{"formula": "CH3C(CH)O(ads) → CH3C(C)O(ads) + H(ads) on the Ru(10-15) surface", "xc": "rev-vdW-DF2", "C-H distance in the transition state (breaking bond) [Å]": 1.43, "magnitude of the transition state's imaginary frequency (rigid slab) [cm-1]": 602, "net Bader charge on the adsorbate in the transition state [e]": -0.89, "zero-point correction to the forward barrier [eV]": -0.15}
{"formula": "methylated amorphous SiO2 (a model of SiOCH), with 2.8 Si-CH3 and 1.4 OH per nm²", "case": "reaction Ru(tmm)(CO)3 → Ru(tmm)(CO)2* + CO (Ru(tmm)(CO)3 = tricarbonyl(trimethylenemethane)ruthenium) at a full inhibitor layer of acetic acid (bound by AcOH + OH* → C2H3O2* + H2O; 0.7 per nm²), 1.45 nm² cell, gas at 10 Pa", "xc": "transition-state theory on rev-vdW-DF2//r2SCAN+rVV10", "remark": "not checked against measurements; an unconfirmed saddle; one patch of a glass that a learned potential made; the slab may have a lower form; with estimated vibrations", "Arrhenius activation energy of the reaction from the adsorbed state (250 °C) [eV]": 1.72, "log10 of the rate constant of the reaction from the adsorbed state in s⁻¹ (250 °C)": -3.5, "log10 of the reverse rate constant in s⁻¹ (250 °C)": 10.2, "log10 of the reaction probability per collision (250 °C)": -17.7}
{"formula": "Ir", "sg": "Fm-3m", "case": "interstitial F at the 1/2⟨110⟩ 60° dislocation, Burgers vector 1/2⟨110⟩, line along ⟨110⟩, glide plane (111), one defect per 8.1 Å of line", "xc": "RPBE on PBEsol geometries", "remark": "the same calculation in r2SCAN missed its lab check in other metals", "binding energy to the dislocation (positive if they attract) [eV]": 3.54}
{"formula": "freestanding (110)-oriented monoclinic Hf0.5Zr0.5O2 (P21/c) thin film with a thickness of 5 cation layers", "case": "alternating Hf/Zr atomic layers, clean surfaces", "xc": "r2SCAN+rVV10", "remark": "not checked against measurements", "surface stress along the cell's 5.27 Å edge (positive if tensile) [N/m]": -0.41, "surface stress perpendicular to the cell's 5.27 Å edge (positive if tensile) [N/m]": 4.15, "magnitude of the shear surface stress along the cell's 5.27 Å edge [N/m]": 0.19}
{"formula": "Ni", "sg": "Fm-3m", "case": "interstitial N, ferromagnetic, under 1 bar each of NH3 and H2, if no compound forms", "xc": "r2SCAN on rescaled RPBE geometries", "remark": "the same calculation in RPBE missed its lab check on heats of solution; this functional tends to overestimate metals' moments", "log10 of the solubility in N atoms per host atom (100 °C)": -23.2, "log10 of the solubility in N atoms per host atom (400 °C)": -12.3, "log10 of the solubility in N atoms per host atom (800 °C)": -7.1}
{"formula": "gas-phase electron-impact dissociative ionization Pd(PF3)2 + e⁻ → PF3⁺ + Pd(PF3) + 2e⁻", "xc": "ωB97M-V//ωB97X-D3(BJ)", "remark": "not checked against measurements", "thermochemical threshold energy at 0 K [eV]": 12.57}
{"formula": "gas-phase dissociative ionization e⁻ + GaMe2(NCO) → GaMe2 + NCO⁺ + 2 e⁻", "xc": "PBE0-D3(BJ)//ωB97X-D3(BJ)", "remark": "not checked against measurements", "thermochemical threshold energy at 0 K [eV]": 16.35}
{"formula": "Al2Y", "sg": "Fd-3m", "case": "jump of one host Y atom into a neighboring Y vacancy, 3.4 Å jump with fractional vector -0.25, 0.25, 0.25", "xc": "GGA-PBEsol", "remark": "not checked against measurements", "energy barrier [eV]": 0.68}
{"formula": "pair of neutral Sr and Os atoms in vacuum", "case": "head-on approach along the lowest potential curve found, at the stated c.m. energy", "xc": "scalar-relativistic MP2", "remark": "not checked against measurements; lacks spin-orbit coupling, which matters here", "distance of closest approach (at 100 eV) [Å]": 1.167}
{"formula": "ZrN", "sg": "Fm-3m", "case": "Ti migration by the vacancy mechanism, on Zr's site, paired with a vacancy of Zr", "xc": "r²SCAN", "Bader charge of Ti (in the lowest state) [e]": 1.77, "magnetic moment of Ti (in the lowest state) [μB]": 0.0, "relaxation volume (in the lowest state) [Å³]": -7.6, "shortest Ti-N distance (in the lowest state) [Å]": 2.19}
{"formula": "Br-covered RuAl(110) at a coverage of 8.0 Br atoms/nm², starting from the clean surface", "case": "1.00 nm² surface cell", "xc": "r2SCAN+rVV10", "remark": "from a provisional projection; r2SCAN+rVV10's magnetism here may be an artefact", "mean ICOHP of the intact back bonds to Al before the modification (surface Ru bonded to 2 Br of the added atoms) [eV]": -1.94, "mean ICOHP of the intact back bonds to Al after the modification (surface Ru bonded to 2 Br of the added atoms) [eV]": -1.68}
{"formula": "clean Cu(111)", "case": "HfCl4 adsorbed on a full inhibitor layer of hexanethiol (bound by HexSH → C6H13S* + ½ H2; 6.1 per nm²), surface cell area 1.48 nm², p = 10 Pa", "xc": "transition-state theory on r2SCAN+rVV10", "remark": "not checked against measurements; with estimated vibrations", "log10 of the equilibrium fractional coverage by the intact molecule, ignoring reactions (250 °C)": -10.6}
{"formula": "dissociation of adsorbed AlH3Cl into AlH2Cl* and H* on Al-terminated θ-CuAl2(001)", "xc": "harmonic transition-state theory on optB88-vdW//rev-vdW-DF2", "remark": "the same calculation in rev-vdW-DF2 missed its lab check on barriers", "log10 of the forward rate constant in s⁻¹ (200 °C)": 8.8, "log10 of the forward rate constant in s⁻¹ (300 °C)": 9.8, "log10 of the forward rate constant in s⁻¹ (400 °C)": 10.4, "log10 of the backward rate constant in s⁻¹ (300 °C, per site at unit coverages)": 10.8}
{"formula": "single silver solute atom on a substitutional site 2.4 Å below the (111) surface of aluminum", "xc": "r2SCAN+rVV10 on rescaled rev-vdW-DF2 geometries", "remark": "the same calculation in rev-vdW-DF2 missed its lab check on pure metals", "substitution energy (Ag taken from solid Ag, Al returned to solid Al) [eV]": 0.27, "segregation energy (from the like site 4.7 Å deep, negative if this site is favored) [eV]": -0.03}
{"formula": "amorphous TiO2 with 4.1 OH per nm²", "case": "reaction O-[C5H13O2Si]* + HfCl4 → O-HfCl3* + [C5H13O2Si]Cl* at a full inhibitor layer of trimethoxy(propyl)silane (bound by Si(nPr)(OMe)3 + H* → SiC5H13O2* + CH4O; 2.0 per nm²), 1.46 nm² cell, gas at 10 Pa", "xc": "transition-state theory on ωB97M-V//r2SCAN+rVV10", "remark": "not checked against measurements; from a constrained structure, not a true saddle; one patch of a glass that a learned potential made; the product can fall back, so it assumes a further step that takes 1 s; the top may be a constrained point on the way into the layer; with estimated vibrations", "log10 of the net rate per site in s⁻¹, ignoring competing reactions (150 °C)": -11.9, "log10 of the net rate per site in s⁻¹, ignoring competing reactions (250 °C)": -9.6, "log10 of the net rate per site in s⁻¹, ignoring competing reactions (350 °C)": -9.6}
{"formula": "amorphous 2:3:1 indium-gallium-zinc oxide", "case": "O atom (neighbours Ga at 1.83 Å (which has 4 O), Ga at 1.94 Å (5 O), Zn at 2.25 Å (5 O), In at 2.38 Å (6 O); 2.39 Å from the defect) at an O vacancy (charge +2; the missing O was bonded to 2 Ga and 1 Zn; nearest metals Zn at 1.6 Å, Ga at 2.4 Å, Ga at 2.7 Å, Zn at 3.5 Å and Ga at 3.5 Å)", "xc": "LAK on r2SCAN geometries", "remark": "such values missed their lab check; a learned potential made the glass", "quadrupole coupling C_Q of ¹⁷O [MHz]": -2.94, "field-gradient asymmetry η": 0.79}
{"formula": "vacant Al site on the (111) surface of cubic L12 Al3Lu with mixed Al/Lu termination", "case": "without surface reconstruction", "xc": "PBEsol + transition-state theory with r2SCAN vibrations", "remark": "the same calculation in r2SCAN missed its lab check on pure metals' adatoms; this ideal face wouldn't be stable in equilibrium", "log10 of the defect's own diffusion coefficient in cm²/s at 300 °C": -11.0, "log10 of the surface mass-transport diffusivity δD in cm³/s at 100 °C (stoichiometric crystal)": -36.5, "log10 of the surface mass-transport diffusivity δD in cm³/s at 300 °C (stoichiometric crystal)": -26.8, "log10 of the surface mass-transport diffusivity δD in cm³/s at 400 °C (stoichiometric crystal)": -24.1}
{"formula": "gaseous HNO3", "case": "name: nitric acid", "xc": "B2GP-PLYP-D3(BJ)//ωB97X-D3(BJ)", "vertical ionization energy [eV]": 12.71}
{"formula": "the reaction CH3CH2CHCH2* → CH3CHCHCH2* + H* on Rh(111)", "xc": "RPBE//rev-vdW-DF2", "activation barrier from the adsorbed reactant [eV]": 0.33, "energy of the transition state relative to the gas-phase reactant [eV]": 0.26}
{"formula": "[Zn(C2H4NO2)(H2O)4]⁺(aq)", "case": "octahedral, singlet, ligand bound by 1 amine N and 1 carboxyl O; ligand, in any protonation state: glycinate", "xc": "ωB97M-V/SMD//B3LYP-D4 with no outer waters", "intrinsic atomic orbital charge on Zn [e]": 1.55, "intrinsic atomic orbital charge on the glycinate ligand [e]": -0.80, "mean intrinsic atomic orbital charge per water ligand [e]": 0.06, "intrinsic atomic orbital charge on the most positive H [e]": 0.433}
{"formula": "4L MoSe2 with the stacking sequence AbA-CaC-AcA-CaC", "case": "stacking sequence read from the bottom up, capital letters denote anions", "xc": "optB86b-vdW", "remark": "not checked against measurements", "mean electrostatic potential at layer 2's atoms minus layer 1's (from the bottom) [mV]": 58.6, "mean electrostatic potential at layer 3's atoms minus layer 2's (from the bottom) [mV]": 0.6, "mean electrostatic potential at layer 4's atoms minus layer 3's (from the bottom) [mV]": -8.8}
{"formula": "gas-phase dissociative ionization e⁻ + AlCpH2 → AlCpH + H⁺ + 2 e⁻", "xc": "PBE0-D3(BJ)//ωB97X-D3(BJ)", "remark": "not checked against measurements", "thermochemical threshold energy at 0 K [eV]": 16.78}
{"formula": "perovskite BaSnO3", "case": "(001) film at -2% biaxial strain, space group I4/mcm", "xc": "r2SCAN+rVV10", "remark": "not checked against measurements", "share of O in the valence band edge": 0.99, "share of Sn in the conduction band edge": 0.68, "share of O in the conduction band edge": 0.32}
{"formula": "O_i in amorphous InGaZnO4 generated with a cooling rate of 3 K/ps", "case": "at a site where it rests at charge 0 as a peroxide ion, with O bonded to Ga at 2.06 Å, In at 2.37 Å, In at 2.44 Å, and O bonded to Ga at 1.86 Å, In at 2.44 Å", "xc": "HSE06 (relaxed in HSE06)", "remark": "a learned potential made the glass; not checked against measurements, and a related check on crystals missed; one site in one model; includes a lasting rearrangement of the glass", "effective correlation energy U [eV]": -0.96}
{"formula": "SiC", "sg": "P63mc", "case": "recoiling Si atom, 4H polytype, on one of the polytype's inequivalent sites, bonded to 4 C, 192-atom cell at 0 K, kicked along [0.71 0.07 -0.78 1], 22° from pointing at a bonded neighbour, on a line that passes 0.7 Å from the C atom 1.8 Å ahead", "xc": "r2SCAN molecular dynamics", "remark": "not checked against measurements", "energy stored in the relaxed damage (after a recoil of 74 eV) [eV]": 24.20}
{"formula": "the (101) twin boundary in monoclinic HfO2", "xc": "r²SCAN", "shortest Hf-Hf distance [Å]": 3.29, "shortest Hf-O distance [Å]": 2.02, "shortest O-O distance [Å]": 2.47}
{"formula": "the Al-rich antiphase boundary on (1 0 0) with displacement vector 1/2[1 -1 1] in CsCl-type OsAl", "xc": "PBEsol with spin–orbit coupling + Landauer transport", "remark": "the same calculation in r2SCAN missed its lab check on pure metals' clean boundaries", "specific resistance [fΩ m²]": 3.39, "mean electron reflection probability [%]": 80.4, "Landauer conductance per area [×10¹⁵ S/m²]": 0.2371}
{"formula": "H-passivated Si(100)-2×1 with each dimer atom bonded to one H", "case": "SiH4 adsorbed, surface cell area 1.18 nm², p = 10 Pa", "xc": "transition-state theory on ωB97M-V//r2SCAN+rVV10", "remark": "not checked against measurements", "log10 of the equilibrium fractional coverage by the intact molecule, ignoring reactions (250 °C)": -7.8}
{"formula": "wurtzite Al0.75Sc0.25N containing 8.33 at.% gallium relative to total cations", "case": "(0001) film, biaxial strain ε = 0%, one Al32Sc12Ga4N48 quasirandom cell, lowest-lying unconstrained +P to −P path found, 48 f.u.", "xc": "r²SCAN", "remark": "not checked against measurements", "switching barrier [meV per formula unit]": 74.3}
{"formula": "amorphous phase of Zr2Al2O7", "case": "reaction Al-O + H2O → Al-OH + H-O of one molecule with one Al-O bond, at one 1.81 Å bond picked as typical, with the attacked Al bonded to 5 O, and the leaving O to 1 Al and 2 Zr at angles of 112° and 133° to the bond, with the molecule beside it, before it reacts", "xc": "r2SCAN+rVV10", "remark": "a learned potential made the glass; other bonds change too", "distance from the attacked Al to the leaving O [Å]": 1.85, "distance from the attacked Al to the molecule's O [Å]": 2.50, "distance from the molecule's O to the transferred H [Å]": 0.98, "distance from the leaving O to the transferred H [Å]": 1.81}
{"formula": "CH2OH* dissociation into CHOH* and H* on the Si-terminated C49-TiSi2(021) surface (a < c < b)", "xc": "optB88-vdW//rev-vdW-DF2", "remark": "the same calculation in rev-vdW-DF2 missed its lab check", "activation barrier from the adsorbed reactant [eV]": 1.07}
{"formula": "a 4-layer stack of WS2 in AbA BcB CbC BcB stacking", "case": "sites lettered from the bottom, anions in capitals", "xc": "HSE06 on r2SCAN+rVV10 geometries", "remark": "not checked against measurements", "theoretical band gap [eV]": 1.72}